DD-PBE0 on HSE06 geometries predicts that a Mg dopant on a Si site (MgSi) in beta-silicon carbide (3C polytype, charge +1, spin 3/2, about Td symmetry, nucleus: Si with 4 C at 1.86 to 1.89 Å, 1.86 Å from the atom with the most spin, mean of 12 alike) (remark: the isotropic part lacks core polarization) has an isotropic hyperfine constant a(²⁹Si) of 7.65 MHz and an axial spin-dipolar term b of the ²⁹Si A-tensor (A∥ = a_iso + 2b) of -0.42 MHz. r2SCAN on HSE06 geometries gives Au on Si's site next to interstitial Cr in diamond cubic Si [Fd-3m] (charge -1, spin 2, about Cs symmetry, nucleus: Si with 4 Si at 2.32 to 2.36 Å, 4.83 Å from the atom with the most spin) (remark: sensitive to the k-mesh; the isotropic part lacks core polarization) an isotropic hyperfine constant a(²⁹Si) of -17.2 MHz and an axial spin-dipolar term b of the ²⁹Si A-tensor (A∥ = a_iso + 2b) of -0.84 MHz.